First-principles data

Ni5AlP2 (Immm) by r²SCAN => elastic tensor component C44 77.8 GPa, elastic tensor component C55 31.3 GPa, elastic tensor component C66 92.3 GPa
CaBiS2F (P4/nmm) by r²SCAN+rVV10 => mean Bader atomic volume of calcium 12.7 Å³, mean Bader atomic volume of bismuth 22.2 Å³, mean Bader atomic volume of sulfur 29.2 Å³, mean Bader atomic volume of fluorine 12.8 Å³